Simulation summary

At the r²SCAN+rVV10 level, MnVSe4 [No. 12] shows a ρλ along the worst axis of 74.8 ×10⁻¹⁶ Ω m² and a spin polarization of the current of 31 %.